DFT results

## Sb impurity in Ag at 390 °C and −1 GPa
GGA-PBEsol results
remark: positive pressure is hydrostatic tension
relaxation volume per solute atom: 6.74 Å3
attempt frequency ν0: 2.10 THz